{"formula": "O-site N in amorphous In-Ga mixed oxide ([In]:[Ga] = 1:1)", "case": "at an O site originally bonded to Ga at 1.82 Å, In at 2.03 Å, Ga at 2.11 Å, Fermi level at the conduction band minimum, against ½N2 and ½O2", "xc": "DFT-HSE06", "remark": "a learned potential made the glass; not checked against measurements, and a related check on crystals missed; one site in one model", "formation energy at charge +1 [eV]": 5.11}
{"formula": "the reaction CHNH2* → CHNH* + H* on Co/Si-terminated CoSi2(110)", "xc": "harmonic transition-state theory on optB88-vdW//rev-vdW-DF2", "remark": "the same calculation in rev-vdW-DF2 missed its lab check on barriers", "log10 of the forward rate coefficient in s⁻¹ at 200 °C": 4.7, "log10 of the forward rate coefficient in s⁻¹ at 300 °C": 6.1, "log10 of the forward rate coefficient in s⁻¹ at 400 °C": 7.2, "log10 k_b (s⁻¹ per site, unit coverages) at 300 °C": 3.1}